{"formula": "F-43m GaSb(110) on Fm-3m LiI(100), fit 2", "xc": "r2SCAN+rVV10 with HSE06 band edges", "valence band offset of GaSb with respect to LiI [eV]": 2.20, "conduction band offset of GaSb with respect to LiI [eV]": -2.14}
{"formula": "BaF2 (110) [Fm-3m]/KLaO2 (10-14) [R-3m] junction, fit 3", "xc": "r2SCAN+rVV10", "separation work [J m-2]": 0.561, "shortest film–substrate distance [angstrom]": 2.53, "dipole potential step across the interface [eV]": -0.156}
{"formula": "Gd2O3 (110) [Ia-3] covered by KF (100) [Fm-3m]", "xc": "r2SCAN+rVV10 with HSE06 band edges", "remark": "4f levels left out", "valence band offset of KF with respect to Gd2O3 [eV]": -3.24, "conduction band offset of KF with respect to Gd2O3 [eV]": -0.231}
{"formula": "Mo (110) [Im-3m]/CoGe2 (201) [Cmce] junction", "xc": "r2SCAN+rVV10", "separation work [J m-2]": 4.06, "shortest film–substrate distance [angstrom]": 2.45, "contact potential difference Φ(Mo) − Φ(CoGe2) [eV]": -0.204}
{"formula": "Laves phase Ti2Ni3Si", "xc": "r²SCAN", "formation energy [eV per atom]": -0.6}
{"formula": "MgV3O4", "sg": "C2/m, no. 12", "xc": "r²SCAN", "bulk modulus B0 [GPa]": 185}
{"formula": "SrTiO3 (100) [Pm-3m] covered by CaTiO3 (010) [Pnma]", "xc": "r2SCAN+rVV10 with HSE06 band edges", "valence band offset of CaTiO3 with respect to SrTiO3 [eV]": -0.400, "conduction band offset of CaTiO3 with respect to SrTiO3 [eV]": 0.191}
{"formula": "Fd-3m Gd2Sn2O7(110) on Pca21 ZrO2(110)", "xc": "r2SCAN+rVV10 with HSE06 band edges", "remark": "4f levels left out", "valence band offset of Gd2Sn2O7 with respect to ZrO2 [eV]": -0.427, "conduction band offset of Gd2Sn2O7 with respect to ZrO2 [eV]": -1.37}